First-principles data

LAK on r2SCAN geometries gives an O atom (bonded to 2 Ga and 1 Zn at 1.84 to 1.95 Å) in amorphous In-Ga-Zn oxide (In:Ga:Zn = 1:2:1) (defect-free, quenched sample 1) (remark: such values missed their lab check; a learned potential made the glass) a ¹⁷O quadrupole coupling constant (C_Q) of 4.60 MHz.
LAK on r2SCAN geometries gives an In atom (bonded to 6 O at 2.08 to 2.33 Å) in In-Zn-O in the amorphous phase (In:Zn at. ratio 5:1) (defect-free, quenched sample 1) (remark: such values missed their lab check, which had only other elements; a learned potential made the glass) a ¹¹⁵In NQCC (C_Q) of 174 MHz.
LDA gives magnesium and silicon co-doped AlN, rocksalt phase, at 12.5% and 12.5% of the cation sites, respectively (stress-free, one quasi-random Al36Mg6Si6N48 cell) (remark: the same calculation in r2SCAN+rVV10 missed its lab check) an energy above the wurtzite phase of 191.0 meV per formula unit.
RPBE predicts that Cu (Fm-3m) (under a constant hydrostatic tension of 2 GPa, in tension along [111], other stresses relaxed, stress and strain counted from the hydrostatic state) (remark: past the first instability in r2SCAN) has a true stress at 27.5% elongation of 15.9 GPa.
r2SCAN on r2SCAN+rVV10 geometries predicts that a W atom (bonded to 6 F, and to Rh of the surface) of intact adsorbed WF6 on clean Rh(111) (coverage 1.01 per nm²) has a ground-state QTAIM charge of W of 2.91 e, a Bader atomic charge q(W) in the core-hole final state, hole charge counted of 2.55 e and a Bader electrons gained by the adsorbate upon core-hole creation (overestimates the charge transfer) of 1.12.
PBE0-D3(BJ)//ωB97X-D3(BJ) predicts that dissociative ionization of gaseous MnI(CO)2 into Mn(CO)2 + I⁺ + 2 e⁻ by electron impact (remark: not checked against measurements; includes a large, rough spin-orbit shift) has an E_th (thermochemical, 0 K) of 13.31 eV.
HISS predicts that a vacancy on the hafnium sublattice (V_Hf) in monoclinic HfO2 (P2_1/c) (net spin 1 μB at charge -1 and 0 μB at charge -2, in a metastable form at charge -2) (remark: one charge is never the lowest (negative U); one vibration describes it poorly; the host also self-traps holes; such values missed their lab check) has a photoluminescence linewidth at 0 K for recombination of a valence-band hole with the defect in charge state -2 of 0.53 eV.
r2SCAN+rVV10 predicts that one triplet O2 molecule in amorphous porous organosilicate (SiCOH) with a 2:3 molar ratio of methyl groups to silicon (Si27C18O45H54 structural model) (at one cell's bottleneck, centred 2.66 Å from the nearest atom of the undisturbed glass, closest contact O to H 2.69 Å, at the transition state) (remark: the glass is a bond-switching model; the search can miss sites where the gas takes an electron or reacts; the top is approximate, as no saddle converged) has a largest harmonic wavenumber of the guest species with the host immobilized of 1640 1/cm, a rigid-host harmonic frequency ω of guest mode 2 (in descending order of frequency) of 60 1/cm, a 3rd highest harmonic frequency of the guest (host atoms fixed) of 40 1/cm, a harmonic wavenumber ν̃ of the 4th highest guest mode in a rigid glass matrix of 40 1/cm and a harmonic wavenumber ν̃ of the 5th highest guest mode in a rigid glass matrix of 30 1/cm.
scalar-relativistic Hartree-Fock gives the Ne–Te pair (neutral atoms, isolated) (lowest electronic state found, relative to the separate atoms) (remark: not checked against measurements) a pair potential V(r) at r = 1.1 Å of 56.92 eV, a pair potential V(r) at r = 1.2 Å of 36.15 eV, a pair potential V(r) at r = 1.3 Å of 23.45 eV, a pair potential V(r) at r = 1.4 Å of 15.62 eV, a pair potential V(r) at r = 1.5 Å of 10.72 eV and a pair potential V(r) at r = 1.6 Å of 7.629 eV.
HSE06 on r2SCAN+rVV10 geometries predicts that Pca2₁ ZrO2 with 12.5% Y on cation sites and 6.25% F on anion sites (stress-free, one quasi-random Zr28Y4O60F4 cell, uniform polarization reversal with oxygen crossing the cation planes, through Pbcm) has a calculated VBM–CBM gap (at the transition state) of 5.43 eV.
r2SCAN+rVV10//rev-vdW-DF2 gives Al(C2H5)3* → Al(C2H5)2* + C2H5* on O-precovered, Al-terminated RuAl(100) (15.8 O/nm²) (1.07 nm² cell) (remark: the same calculation in rev-vdW-DF2 missed its lab check on clean surfaces' barriers; the surface itself rearranges; may include a further rebuilding of the surface) a transition-state energy relative to the gas-phase reactant of -2.13 eV.
rev-vdW-DF2 predicts that the reaction Ti(NH3)Cl4* → Ti(NH3)Cl3* + Cl* on N/Ti-terminated TiN(100) (remark: this method puts whole depositions too far uphill) has a ΔE_rxn (species adsorbed separately) of 0.77 eV.